Formula, Symmetry, System, Theory, Remark, Result
"amorphous WO₃ surface bearing 4.1 OH groups per square nanometer, a model of the native oxide on W metal", -, "reaction [C4H12NSi]H* + Hf(NMe2)4 → [C4H12NSi]Hf(NMe2)3* + HNMe2 (Hf(NMe2)4 = tetrakis(dimethylamido)hafnium) at a full inhibitor layer of bis(dimethylamino)dimethylsilane (bound by SiMe2(NMe2)2 + 2 H* → SiC4H13N* + C2H7N; 2.0 per nm²), 1.46 nm² cell, gas at 10 Pa", transition-state theory on r²SCAN+rVV10, "not checked against measurements; a structure isn't fully relaxed; from a constrained structure, not a true saddle; one patch of a glass that a learned potential made; other bonds change too; the reference layer relaxed to a lower form; with estimated vibrations", log10 of the reverse rate constant in s⁻¹ (250 °C) -4.8; log10 of the reaction probability per collision (250 °C) -16.8
"o-ZrO₂ (Pca2₁, polar)", -, "clamped to the polar phase's (111) plane at -1% biaxial strain, in its own lowest orientation", HSE06 on r²SCAN+rVV10 geometries, not checked against measurements, energy relative to the polar Pca21 film 0.0 meV per formula unit
Al3Ti, I4/mmm, "free-standing 0.46 nm thick (112) film, D022 structure, 2 atomic layers", r2SCAN, "not checked against measurements; magnetic here, unlike the bulk, perhaps spuriously", excess energy over the bulk crystal (0 K) 0.628 eV/atom; excess energy per nominal surface area (0 K) 1.47 J/m²
"OH/NH-covered β-Si₃N₄(0001), with 6.0 OH nm⁻² and 6.0 NH nm⁻²", -, "(2,4-dimethylpentadienyl)(ethylcyclopentadienyl)ruthenium adsorbed, 1.50 nm² cell", transition-state theory on r²SCAN+rVV10, not checked against measurements; the slab has a lower form, Arrhenius activation energy of molecular desorption (250 °C) 0.88 eV; log10 of the prefactor of molecular desorption in s⁻¹ (250 °C) 18.0; log10 of the rate constant of molecular desorption in s⁻¹ (150 °C) 7.4; log10 of the rate constant of molecular desorption in s⁻¹ (250 °C) 9.5; log10 of the rate constant of molecular desorption in s⁻¹ (350 °C) 10.8; log10 of the rate constant of molecular desorption in s⁻¹ (450 °C) 11.8
amorphous In-Ga oxide (In:Ga = 3:1), -, "O atom (of a hydroxyl; neighbours In at 2.15 Å (which has 5 O), In at 2.19 Å (5 O); H at 0.982 Å; 0.98 Å from the defect) at interstitial H (charge -1; as a hydroxyl; nearest metals In at 2.7 Å, In at 2.7 Å, In at 2.7 Å, Ga at 2.8 Å and In at 3.2 Å)", r2SCAN, "such values missed their lab check; a learned potential made the glass; metals trap two of the electrons, and in HSE06 such forms are almost never as stable as charge +1; includes a lasting rearrangement of the glass", quadrupole coupling C_Q of ¹⁷O -5.77 MHz; field-gradient asymmetry η 0.27
gaseous HfCl4(py)⁻, -, "doublet, anion of: tetrachloro(pyridine)hafnium", ωB97X-D3(BJ), -, largest Cl-Hf-N angle 117 degrees
"dissociative (e,2e) reaction of gas-phase LuOCl leading to neutral LuO and the Cl⁺ ion", -, -, PBE0-D3(BJ)//ωB97X-D3(BJ), not checked against measurements, thermochemical threshold energy at 0 K 17.33 eV
bare Ru(0001) slab, -, "reaction Hf(OtBu)4 → C16H35HfO4* + H* (by C-H scission; Hf(OtBu)4 = tetrakis(tert-butoxo)hafnium) at a full inhibitor layer of acetylacetone (enol) (bound by Hacac → C5H7O2* + ½ H2; 2.5 per nm²), less one molecule per cell,, 1.57 nm² cell, gas at 10 Pa", transition-state theory on r²SCAN+rVV10, not checked against measurements; with estimated vibrations, log10 of the prefactor of the reaction from the adsorbed state in s⁻¹ (250 °C) 11.4; log10 of the rate constant of the reaction from the adsorbed state in s⁻¹ (250 °C) 3.9
"one Al adatom at the A step of Cu(111), the step with a square microfacet", -, -, transition-state theory on PBEsol with r²SCAN+rVV10's prefactor, the same calculation in r2SCAN+rVV10 missed its lab check on barriers, rate per path of descending the step by a hop (25 °C) 46000 s⁻¹; rate per path of descending the step by a hop (100 °C) 1.8e+06 s⁻¹; rate per path of descending the step by a hop (250 °C) 1.2e+08 s⁻¹; rate per path of descending the step by a hop (400 °C) 1.2e+09 s⁻¹
the seventh transition state in the aqueous oxidation of the Ga-As bond of GaCl2(H2O)-AsH2 (a cluster model of GaAs) by Br2, -, "3 further explicit waters, etchant at 1 mol/L, multistep oxidation; at this point: Ga-As breaks", ωB97M-V/SMD//B3LYP-D4, -, Ga-As Wiberg bond order (bond to the leaving group) 0.28; intrinsic atomic orbital charge on the central Ga 0.77 e; intrinsic atomic orbital charge on the leaving As 0.49 e
α-cristobalite SiO₂(101) surface with 4.9 single silanol groups per nm², -, "O atom (in C4H11O2Si; bonded to C and Si; accepting an H bond from O) of the adsorbed product of the step O-Si(nPr)(OMe)2* + H2O → O-Si(nPr)(OH)(OMe)* + MeOH (earlier: Si(nPr)(OMe)3 binds at O-H and loses OMe as MeOH), coverage 0.61 per nm²", PBEsol ΔSCF on r²SCAN+rVV10 geometries, not checked against measurements; the product may have lower forms, core-level O 1s binding-energy shift (relative to O bonded to C and Si in gaseous Si(nPr)(OMe)3) 0.22 eV
"fluorinated monoclinic HfO2(001), with 7.6 bridging F per nm²", -, "C atom (bonded to 3 H and O) of intact adsorbed MeOH, coverage 0.95 per nm²", PBEsol ΔSCF on r²SCAN+rVV10 geometries, "not checked against measurements; one of several forms of this termination; the surface is metastable, as it has a lower form", core-level C 1s binding-energy shift (relative to C bonded to 3 H and O in gaseous MeOH) -0.13 eV
"Si(100)-(2×1), with one H on each dimer atom", -, "band of the Si-H stretch of SiH bonded to three Si (3 modes per cell) at the reacting site before the step Si-H* + Si(nPr)Cl3 → Si-Si(nPr)Cl2* + HCl, 1.2 nm² cell", rev-vdW-DF2, -, harmonic wavenumber (intensity-weighted mean) 2083 cm-1
"thermal ALD of CuAl2 on Al-terminated θ-CuAl2(001) from [Cu(iPr-amd)]2, then AlI3, then H2", -, "doses: 10 Pa for 2 s then 100 Pa for 10 s then 100 Pa for 10 s, with 5 s purges, iPr-amd: N,N'-diisopropylacetamidinate", a mean-field microkinetic model on r²SCAN+rVV10//rev-vdW-DF2 (worse than guessing on published processes), "this model missed its lab check; the precursor already loosens a ligand as it lands; the model has no sink for the precursor's carbon, so any that stays limits growth; saturation is unsure, as dense layers rebuild the surface; no growth of CuAl2, with solid C favoured; that may be false, as this functional puts deposition too far uphill; not yet steady", net Al growth per cycle (300 °C) 0.00 atoms/nm²; net Cu growth per cycle (300 °C) 0.0077 atoms/nm²
reaction MoHCp2* → MoCp2* + H* on Mo(110), -, -, rev-vdW-DF2, -, Mo-H distance in the transition state (breaking bond) 2.58 Å; magnitude of the transition state's imaginary frequency (rigid slab) 256 cm-1; net Bader charge on the adsorbate in the transition state -1.45 e; zero-point correction to the forward barrier -0.05 eV
the gas-phase dissociative ionization e⁻ + RhMe → Rh + CH3⁺ + 2 e⁻, -, -, CCSD(T)//ωB97X-D3(BJ), not checked against measurements; a ground state's spin is unsure; an atom's spin-orbit lowering may be too small, thermochemical threshold energy at 0 K 12.18 eV
borosilicate glass with an atomic ratio B:Si = 4:15 (modeled as Si₃₀B₈O₇₂), -, "one Ar atom, at one cell's lowest site, centred 3.22 Å from the nearest atom of the undisturbed glass, closest contact Ar to O 3.27 Å", r²SCAN on r²SCAN+rVV10 geometries, not checked against measurements; the glass is a bond-switching model, "solution energy (from the free gas, negative if bound) -0.07 eV"
CH₃N(CH)CH₂CN(CH)CH₃(ads) on CoAl(110) with Al/Co termination, -, -, r²SCAN+rVV10//rev-vdW-DF2, the same calculation in rev-vdW-DF2 missed its lab check; the slab's lower magnetic state isn't used, "formation energy (against CH4(g), NH3(g) and H2(g)) 7.22 eV"
a-InGaZnO (In:Ga:Zn = 1:3:2), -, "O atom (neighbours Ga at 1.90 Å (which has 3 O), Ga at 1.91 Å (4 O), Zn at 2.17 Å (5 O), In at 2.19 Å (5 O); 2.96 Å from the defect) at an O vacancy (charge 0; the missing O was bonded to 1 In and 2 Ga; nearest metals Ga at 1.5 Å, Ga at 1.6 Å, In at 2.7 Å, Zn at 3.3 Å and In at 3.5 Å)", LAK with a full core hole on r²SCAN geometries, such values missed their lab check; a learned potential made the glass, shift of the onset of the O K-edge absorption (relative to the same atom without the defect) -0.38 eV; shift of the centroid of the O K-edge absorption (relative to the same atom without the defect) 0.04 eV
gas-phase dissociative ionization e⁻ + GeMeF2 → GeMeF⁺ + F + 2 e⁻, -, -, CCSD(T)//ωB97X-D3(BJ), not checked against measurements, thermochemical threshold energy at 0 K 12.97 eV
a-InGaZnO (In:Ga:Zn = 1:2:1), -, "Ga atom (bonded to 4 O; 2.69 Å from the defect) at interstitial H (charge -1; as a hydroxyl; nearest metals Zn at 2.4 Å, Ga at 2.5 Å, Zn at 2.6 Å, Ga at 2.7 Å and Zn at 2.7 Å)", HSE06 on r²SCAN geometries, "such values missed their lab check; a learned potential made the glass; it may ionize in a larger cell; metals trap two of the electrons, and in HSE06 such forms are almost never as stable as charge +1", quadrupole coupling C_Q of ⁷¹Ga -15.4 MHz
"Ge(100)-2×1 covered by OH and H (one each per dimer), same-side OH arrangement along the dimer row", -, "reaction O-H* + GaMe3 → O-GaMe2* + CH4 (first ligand exchange), 1.28 nm² cell", r²SCAN+rVV10, this method missed its lab check on barriers, "activation barrier (from the adsorbed state) 0.99 eV; transition-state energy (relative to the separated reactants) -0.07 eV; reverse barrier (from the adsorbed products) 1.48 eV; overall barrier (largest rise from any state to a later one, desorption included) 0.99 eV"
dissociative electron attachment to gas-phase Ge(SiH₃)₂ producing Ge(SiH₃)⁻ and SiH₃, -, -, ωB97M-V//ωB97X-D3(BJ), not checked against measurements, thermochemical threshold energy at 0 K 0.93 eV
an N dangling bond (backed by two Si) with added H near the interface of SiO2 on Si3N4 (model 2), -, 1.2 Å into the amorphous Si3N4 from interface 2, HSE06, one site in one model; shallow levels aren't counted; a lower structure may be missing, stable charge across the gap of amorphous Si3N4 0.00 e
"TiO₂ (anatase, 8 f.u.) with Ti partially replaced by 1 Er and 1 Ta", -, "lowest arrangement found, stress-free, space group P1, the ideal anatase cell's axes a ≤ b", PBEsol on r²SCAN+rVV10 geometries, not checked against measurements, mean Born effective charge of Ti along a 6.30 e; mean Born effective charge of Ti along b 6.23 e; mean Born effective charge of Ti along c 5.27 e; mean Born effective charge of Er along a 3.89 e; mean Born effective charge of Er along b 4.13 e; mean Born effective charge of Er along c 4.24 e
the gas-phase dissociative electron attachment e⁻ + ZnCl(StBu) → ZnCl + StBu⁻, -, -, ωB97M-V//ωB97X-D3(BJ), not checked against measurements, thermochemical threshold energy at 0 K 1.37 eV
"monoclinic (P21/c) HfO2 with Y on 12.5% of the cation sites and compensating vacancies on 3.12% of the O sites, with the dopants clustered on neighbouring sites", -, "stress-free, Hf28Y4O62 cell", PBEsol, not checked against measurements, mean optical permittivity 4.79
amorphous In-Zn oxide (In:Zn = 2:1), -, "Zn atom (bonded to 4 O; 3.63 Å from the defect) at interstitial H (charge -1; as H on metal; nearest metals In at 1.8 Å, In at 1.9 Å, Zn at 2.9 Å, In at 3.0 Å and Zn at 3.4 Å)", LAK on r²SCAN geometries, "such values missed their lab check; a learned potential made the glass; usually not the lowest form at this charge; the sign means little, as η is near 1", quadrupole coupling C_Q of ⁶⁷Zn 24.4 MHz
clean NiAl(110), -, "O atom (bonded to H and C) of intact adsorbed EtCOOH, coverage 1.08 per nm²", PBEsol ΔSCF on r²SCAN+rVV10 geometries, "its lab check passed, but had no case like this", "core-level O 1s binding energy (from the Fermi level, calibrated to one measured line) 533.61 eV"
MgAl₂O₄ glass, -, "reaction Al-O + H2O → Al-OH + H-O of one molecule with one Al-O bond, at the bond with the lowest transition state found", PBE0-D3(BJ) on r²SCAN+rVV10 geometries, "barely checked against measurements; a learned potential made the glass; probably about 0.2 eV too low, to judge by coupled cluster on molecules; the search is unsure in glasses with a metal; the molecule may have easier ways to react; includes the molecule's move from another atom, where it may react more easily", activation barrier (from the molecule's lowest state beside the bond) 0.53 eV
neutral C atom interacting with a neutral Sb atom in vacuum, -, "lowest electronic state found, head-on collision, by centre-of-mass energy", scalar-relativistic r²SCAN, not checked against measurements, distance of closest approach (at 1000 eV) 0.4298 Å; distance of closest approach (at 3000 eV) 0.273 Å
an O vacancy holding one H in amorphous In-Ga-Zn oxide (In:Ga:Zn = 4:2:3), -, "charge +1, with H bonded to Zn at 1.62 Å, In at 2.01 Å, and 2.65 Å from the nearest O", r2SCAN, a learned potential made the glass; this method's wavenumbers just missed their lab check, highest harmonic wavenumber of H 1642 cm-1; Bader charge of H -0.45 e